Simulation summary

Mg2ZnO3 in Immm, -1% biaxial strain in the (010) plane by HSE06@PBE => computed lowest direct bandgap 5.021 eV
Fe5Co2MnPtNi in Pm by optB86b-vdW => magnetization M 1.9 Bohr magnetons per atom
TlTaO3 in Pbcm by HSE06 => computed lowest direct bandgap 4.166 eV
GeSi2N4 in Cc, -1.5% biaxial strain in the (001) plane by HSE06@PBE => computed bandgap 5.1 eV